DFT results

* amorphous InGaZnO4 of low density (4.75 g/cm³), O atom (neighbours Zn at 1.79 Å (which has 3 O), Ga at 1.87 Å (4 O), In at 2.39 Å (6 O); 3.52 Å from the defect) at an O vacancy (charge +1; the missing O was bonded to 1 In, 1 Ga and 2 Zn; nearest metals Zn at 2.1 Å, Ga at 2.2 Å, In at 2.4 Å, Zn at 2.9 Å and Zn at 2.9 Å): LAK on r²SCAN geometries (remark: not checked against measurements; a learned potential made the glass; this form is never the stable one in HSE06) ¹⁷O Fermi contact term -23.2 MHz, ¹⁷O hyperfine principal value (smallest in magnitude) -14.6 MHz, principal value of A(¹⁷O) with the second-largest magnitude -14.9 MHz, principal value of A(¹⁷O) with the largest magnitude -40.0 MHz
* gaseous Hf(OMe)4(NHMe2), name: (dimethylamine)tetramethoxohafnium: ωB97M-V without VV10//ωB97X-D3(BJ) (remark: not checked against measurements) rotationally averaged electronic polarisability in the static limit 21.6 Å^3